{"formula": "Si(111):H (1 H per top Si)", "case": "etch step (*Si)3Si(CH3) + HCl(g) → (*Si)2SiCl(CH3) + *SiH (HCl breaking the Si-Si back bond), 1.15 nm² cell", "xc": "transition-state theory on HSE06-D3(BJ)//r2SCAN+rVV10", "remark": "r2SCAN+rVV10 missed its lab check on barriers; a lower path may exist", "log10 of the rate of crossing the barrier in s⁻¹ (from the gas at 1 Torr, per free site, 25 °C)": -26.6, "log10 of the rate of crossing the barrier in s⁻¹ (from the gas at 1 Torr, per free site, 250 °C)": -13.9, "log10 of the rate of crossing the barrier in s⁻¹ (from the gas at 1 Torr, per free site, 600 °C)": -7.0, "log10 of the rate constant of crossing the barrier in s⁻¹ (from the adsorbed state, 25 °C)": -20.6, "log10 of the rate constant of crossing the barrier in s⁻¹ (from the adsorbed state, 250 °C)": -6.8}
{"formula": "otherwise H-covered (0001) surface of 4H-SiC", "case": "reaction PH3(g) → PH2* + H* (dissociative adsorption) at two neighbouring top atoms (bare Si and bare Si), 0.98 nm² cell", "xc": "RPBE//r2SCAN+rVV10", "remark": "r2SCAN+rVV10 missed its lab check on barriers; a spin crossing wasn't calculated", "activation barrier (from the adsorbed state) [eV]": 0.10, "reverse barrier [eV]": 2.16}
{"formula": "hydroxylated monoclinic HfO2(-111), with 2.3 terminal OH and 2.3 bridging OH per nm²", "case": "reaction O-H* + InCl3 → O-InCl2* + HCl (first ligand exchange), 1.31 nm² cell", "xc": "r2SCAN+rVV10", "highest occupied level of the slab (before the step, relative to vacuum) [eV]": -7.02, "lowest unoccupied level of the slab (before the step, relative to vacuum) [eV]": -2.18, "highest occupied level of the slab (after the step, with any gaseous product gone, relative to vacuum) [eV]": -7.00, "lowest unoccupied level of the slab (after the step, with any gaseous product gone, relative to vacuum) [eV]": -3.11}
{"formula": "hydrogen-occupied oxygen vacancy (one H) in amorphous SnO2", "case": "mean over sites", "xc": "HSE06 (relaxed in HSE06)", "remark": "a learned potential made the glass; not checked against measurements; the RPA puts such levels lower in energy; some of its traps are shallow in r2SCAN, and may ionise in a larger cell; at some sites another trap is over 1 eV lower", "transition level below conduction band (+1/-1) [eV]": -0.83, "transition level below conduction band (+1/-1, after any downhill hop at each charge) [eV]": -1.30}
{"formula": "amorphous In-Ga mixed oxide with a molar In-to-Ga ratio of 1:2", "case": "O atom (bonded to 1 In and 2 Ga; 2.78 Å from the defect) at an O vacancy (charge 0; the missing O was bonded to 3 In and 1 Ga; nearest metals In at 1.7 Å, Ga at 2.1 Å, In at 2.3 Å, In at 2.4 Å and Ga at 3.0 Å)", "xc": "DFT-r2SCAN", "remark": "such values missed their lab check; a learned potential made the glass; the sign means little, as η is near 1", "quadrupole coupling C_Q of ¹⁷O [MHz]": 4.31, "field-gradient asymmetry η": 0.92}
{"formula": "hydroxylated bixbyite In2O3(111), with 3.4 bridging OH per nm²", "case": "surface In atom (bonded to 5 O, and to N of the adsorbate; 1.1 Å below the adsorbate-free surface's top heavy atom; one of 2 alike) beside the adsorbed product of the step O-H* + Ti(NMe2)4 → O-Ti(NMe2)3* + HNMe2, coverage 0.56 per nm²", "xc": "r2SCAN+rVV10", "remark": "the product may have lower forms", "shortest bond length In-O [Å]": 2.13, "longest bond length In-O [Å]": 2.41, "bond length In-N (to the adsorbate) [Å]": 2.42}
{"formula": "clean Cu(100) surface after uptake of 15.8 F atoms/nm²", "case": "removal of one surface atom as CuF(g), 1.01 nm² cell", "xc": "r2SCAN+rVV10", "remark": "not checked against measurements; a rebuilt layer, which a real surface needn't reach; an upper bound", "removal energy (at the easiest site found, with any ligands taken from the surface) [eV]": 3.36}
{"formula": "beta-Ga2O3", "sg": "C2/m", "case": "Be on Ga's site, charge +1, spin 1, on the Ga site with 4 O at a mean 1.84 Å, about C1 symmetry, nucleus: Be with 4 O at 1.59 to 1.79 Å, part of the defect, 1.79 Å from the atom with the most spin", "xc": "DFT-HSE06", "remark": "a lower, rearranged state exists", "net p spin on the atom (in its PAW sphere) [electrons]": -0.013}
{"formula": "α-Al2O3 (0001), clean surface", "case": "reaction Al* + GaCl3(g) → [1 Ga in Al's place]* + AlCl3(g) at a top Al atom (originally bonded to 3 O), 1.37 nm² cell", "xc": "ωB97M-V//r2SCAN+rVV10", "remark": "not checked against measurements", "reaction energy of the conversion [eV]": 1.18}
{"formula": "gas-phase dissociation FeCpEt(CO)2⁻ → FeEt(CO)2⁻ (rearranged) + Cp", "xc": "ωB97M-V//ωB97X-D3(BJ)", "remark": "not checked against measurements; the double hybrid and the other functionals disagree; spin-contaminated", "dissociation energy at 0 K [eV]": 2.39}
{"formula": "AlH3(N(CH3)3)* → AlH3* + N(CH3)3* on the Al-terminated NiAl(100) surface", "xc": "rev-vdW-DF2", "remark": "this method puts whole depositions too far uphill", "reaction energy (each species adsorbed separately) [eV]": 0.12}
{"formula": "gaseous GeMe", "case": "name: methylgermanium", "xc": "G0W0@ωB97X-D3(BJ)//ωB97X-D3(BJ)", "remark": "not checked against measurements", "binding energy of occupied level 7 (counted from the highest, with levels of like energy grouped) [eV]": 22.4}
{"formula": "As dangling bond (backed by one As, one Ga and one In) with added NH2 near the interface of Al2O3 on As-terminated In0.5Ga0.5As(001)", "case": "1.3 Å into the In0.5Ga0.5As from interface 2, the lower As-terminated (001) face of In0.5Ga0.5As against Al2O3", "xc": "DFT-HSE06", "remark": "one site in one model; one charge is only metastable; a lower structure may be missing; the passivant also bonds to other atoms; the defect moves or rebonds away from this site; its depth differs with its charge; this method missed its lab check", "transition level above valence band of In0.5Ga0.5As (0/-1) [eV]": 0.79, "transition level above valence band of In0.5Ga0.5As (0/-2) [eV]": 0.71, "transition level above valence band of In0.5Ga0.5As (-1/-2) [eV]": 0.64}
{"formula": "amorphous Ga-Zn oxide (Ga:Zn = 5:1)", "case": "O atom (bonded to 3 Ga; 3.39 Å from the defect) at an O vacancy holding one H (charge -1; as H on metal; the missing O was bonded to 2 Ga and 1 Zn; nearest metals Ga at 1.6 Å, Ga at 1.6 Å, Zn at 2.3 Å, Ga at 2.9 Å and Ga at 3.1 Å)", "xc": "HSE06 on r2SCAN geometries", "remark": "such values missed their lab check; a learned potential made the glass; metals trap two of the electrons", "quadrupole coupling C_Q of ¹⁷O [MHz]": 4.51}
{"formula": "amorphous Ga-Zn mixed oxide with a molar Ga-to-Zn ratio of 1:1", "case": "O atom (neighbours Ga at 1.87 Å (which has 4 O), Ga at 1.88 Å (4 O), Zn at 1.99 Å (4 O)), defect-free, quenched sample 6, 1 eV broadening, energy scale calibrated to ZnO's measured peak", "xc": "r2SCAN with half a core hole", "remark": "not checked against measurements; a learned potential made the glass", "peak cross-section of the O K-edge absorption (1st of 3 peaks) [Mb]": 0.96, "peak cross-section of the O K-edge absorption (2nd of 3 peaks) [Mb]": 1.26, "peak cross-section of the O K-edge absorption (3rd of 3 peaks) [Mb]": 0.45}
{"formula": "amorphous In-Zn mixed oxide with a molar In-to-Zn ratio of 1:1", "case": "O atom (neighbours Zn at 1.99 Å (which has 4 O), In at 2.13 Å (5 O), In at 2.14 Å (5 O), In at 2.15 Å (5 O); 2.81 Å from the defect) at an O vacancy (charge +2; the missing O was bonded to 3 In and 1 Zn; nearest metals In at 2.0 Å, Zn at 2.2 Å, In at 2.4 Å, In at 2.5 Å and In at 3.5 Å)", "xc": "LAK on r2SCAN geometries", "remark": "such values missed their lab check; a learned potential made the glass", "quadrupole coupling C_Q of ¹⁷O [MHz]": 1.36, "field-gradient asymmetry η": 0.63}
{"formula": "amorphous InGaZnO4 with 6.9 OH/nm²", "case": "band of the Ga-O stretch of OH bonded to Ga (the higher in wavenumber of 2 such; one mode per cell) at the reacting site before the step O-H* + SiMe3(NMe2) → O-SiMe3* + HNMe2, 1.2 nm² cell", "xc": "r2SCAN+rVV10", "remark": "such values missed their lab check in r2SCAN+rVV10; one small patch, and a learned potential made the glass", "harmonic wavenumber [cm-1]": 683, "harmonic wavenumber with D in place of H [cm-1]": 668}
{"formula": "HZO (HfZrO4)", "sg": "Pc", "case": "pair made of Ta substituting for Hf and Sr substituting for Hf, polar orthorhombic phase, Hf and Zr in alternate (001) planes, charge 0, spin 1/2, about C1 symmetry, nucleus: Zr with 7 O at 2.03 to 2.29 Å, 4.01 Å from the atom with the most spin", "xc": "DFT-HSE06", "remark": "this charge is never the stable one; the isotropic part is numerically unsure by about 3 MHz; the isotropic part lacks core polarization", "isotropic ⁹¹Zr hyperfine coupling a [MHz]": -15.9}
{"formula": "short-circuited TiN(111)/Pca2_1-Hf0.5Zr0.5O2(001)/TiN(111) heterostructure with each electrode terminated by its Ti plane", "case": "8 cation planes thick, ordered alloy, rock-salt TiN strained to fit the film, single domain, polarization counted from cubic fluorite, with Al in place of all the outermost cations and 1/2 O removed for each outermost cation at its top interface, polarized toward the top interface, planes counted from the interface that the polarization points away from", "xc": "r2SCAN+rVV10", "remark": "not checked against measurements; an interface reacted", "out-of-plane polar cation-anion offset in cation plane 2 [Å]": 0.26, "out-of-plane polar cation-anion offset in cation plane 3 [Å]": 0.27, "out-of-plane polar cation-anion offset in cation plane 4 [Å]": 0.27, "out-of-plane polar cation-anion offset in cation plane 5 [Å]": 0.27, "out-of-plane polar cation-anion offset in cation plane 6 [Å]": 0.28, "out-of-plane polar cation-anion offset in cation plane 7 [Å]": 0.27}
{"formula": "bare C54-TiSi2(001)", "case": "Zn atom (bonded to 2 C, and to 2 Si and 2 Ti of the surface) of intact adsorbed ZnMe2, coverage 0.64 per nm²", "xc": "r2SCAN ΔSCF on r2SCAN+rVV10 geometries", "remark": "its lab check passed, but had no case like this; the thin slab distorts; the surface is metastable, as it has a lower form; its calibration, in a metal, may not carry over", "core-level Zn 2p3/2 binding energy (from the Fermi level, calibrated to one measured line) [eV]": 1021.55}
{"formula": "Ga7AlAs8", "sg": "F-43m", "case": "P on Ga's site, an ordered alloy, on the 4a site with 4 As neighbours at a mean 2.46 Å", "xc": "DFT-r2SCAN", "unpaired electrons (charge +2)": 0.0, "unpaired electrons (charge +1)": 1, "unpaired electrons (charge 0)": 0.0, "local moment on the P atom (charge +1, in its PAW sphere) [μB]": 0.10}
{"formula": "clean rutile TiO2(110)", "case": "ordered monolayer of the phosphonic acid C11H26NO3P (R-PO(OH)2 → RPO3H* + H*, R = 11-aminoundecyl, H* on a surface anion)", "xc": "BEEF-vdW on rev-vdW-DF2 geometries", "remark": "this kind of calculation missed its lab check; sensitive to the slab's thickness; at one density or more, not every molecule is bonded to the surface; at one density or more, protons moved, so the layer isn't quite the equation's product", "packing density with the lowest energy per molecule (out of 2.61, 3.49 and 5.23) [molecules/nm²]": 2.61}
{"formula": "encounter complex in the gas-phase protolytic reaction of MoCl5 with CH3CH2OH yielding Mo(CH3CH2O)Cl4 and HCl", "case": "doublet", "xc": "ωB97X-D3(BJ)", "Mo-Cl distance (bond that the reaction breaks) [Å]": 2.31, "Mo-Cl Mayer bond order (bond that the reaction breaks)": 1.05, "H-O distance (bond that the reaction breaks) [Å]": 0.97, "H-O Mayer bond order (bond that the reaction breaks)": 0.93, "Mo-O distance (bond that the reaction forms) [Å]": 2.27, "Mo-O Mayer bond order (bond that the reaction forms)": 0.31}
{"formula": "amorphous In-Ga-Zn oxide (In:Ga:Zn = 3:2:1)", "case": "Zn atom (bonded to 5 O at 1.92 to 2.37 Å), defect-free, quenched sample 8", "xc": "r2SCAN with semicore states", "remark": "such values missed their lab check; a learned potential made the glass", "quadrupole coupling C_Q of ⁶⁷Zn [MHz]": 14.2}
{"formula": "Si–N scission by HF(aq) at SiF2-NH in cyclo-SiF2NH(SiH2NH)3 (Si3N4 cluster model)", "case": "3 further explicit waters, etchant at 1 mol/L, associative path", "xc": "PBE0-D3(BJ)/SMD//B3LYP-D4", "remark": "this method missed its lab check; the change with temperature is unreliable; ωB97M-V's Si-N barriers are far below those from measured etch rates", "log10 of the Eyring rate per bond in s⁻¹ (80 °C, 1 mol/L of etchant)": 6.0}
{"formula": "reaction SiI2OCH3* → SiIOCH3* + I* on Si-terminated ZrSi2(021) (axes c < a < b)", "xc": "harmonic transition-state theory on r2SCAN+rVV10//rev-vdW-DF2", "remark": "the same calculation in rev-vdW-DF2 missed its lab check on barriers", "log10 of the forward rate constant in s⁻¹ (200 °C)": 10.8, "log10 of the forward rate constant in s⁻¹ (300 °C)": 11.2, "log10 of the forward rate constant in s⁻¹ (400 °C)": 11.5, "log10 of the backward rate constant in s⁻¹ (300 °C, per site at unit coverages)": 4.0}
{"formula": "[As(H2PO4)(OH)2](aq) + H3PO4(aq) = [As(H2PO4)2(OH)](aq) + H2O", "case": "ligand, in any protonation state: phosphate", "xc": "PBE0-D3(BJ)/SMD//B3LYP-D4 with no outer waters", "remark": "not checked against measurements, and ωB97M-V/SMD's mean absolute error on binding constants is 9.3 log units", "log10 of the equilibrium constant at 25 °C": 0.9}
{"formula": "hexagonal tungsten carbide (WC)", "sg": "P-6m2", "case": "solute In atoms, rich limits set by the pure elements or spontaneous vacancies, ignoring other compounds", "xc": "PBEsol on r2SCAN geometries", "remark": "not checked against measurements", "equilibrium activation energy of diffusion as an interstitial, from its most stable site (W-rich) [eV]": 9.90, "equilibrium activation energy of diffusion as an interstitial, from its most stable site (C-rich) [eV]": 10.39}
{"formula": "a shorted capacitor of wurtzite AlN (0001) between Ru(0001) electrodes", "case": "8 cation planes thick, hcp Ru strained to fit the film, abrupt single-domain model, with 2/3 N added for each outermost cation at its top interface, polarized away from the top interface", "xc": "PBEsol with a finer k-mesh on r2SCAN+rVV10 geometries", "remark": "not checked against measurements; includes any change in the interface's reconstruction", "energy change from the stoichiometric interface (relative to N2 at 0 K, uncorrected) [eV per N added]": 0.22}
{"formula": "the reaction Ir(cyclo[CH2CH2CHCHCH2CHCHCH])(EtCp)* → Ir(EtCp)* + cyclo[CH2CH2CHCHCH2CHCHCH]* on Ir(100)", "xc": "optB88-vdW//rev-vdW-DF2", "remark": "this method puts whole depositions too far uphill; an adsorbate's ring lies on the surface, and has nearly left its metal", "reaction energy (each species adsorbed separately) [eV]": -1.18}
{"formula": "reaction C2* → 2 C* on Ru/Si-terminated CsCl-type RuSi(110) precovered with 12.3 Si per nm²", "case": "0.97 nm² cell", "xc": "harmonic transition-state theory on rev-vdW-DF2", "remark": "this method missed its lab check on clean surfaces' barriers; the saddle has no imaginary mode on a rigid slab", "log10 of the backward rate constant in s⁻¹ (300 °C, per site at unit coverages)": 1.0}
{"formula": "perovskite BaTiO3 with 1 Na for Ba and 1 F for O in 8 formula units", "case": "lowest arrangement found, stress-free, space group P1, pseudocubic axes a ≤ b ≤ c", "xc": "DFT-PBEsol", "remark": "not checked against measurements; functionals give different space groups; includes local shifts around the defects", "mean polar displacement of Ti along a [Å]": 0.002, "mean polar displacement of Ti along b [Å]": 0.109, "mean polar displacement of Ti along c [Å]": 0.114}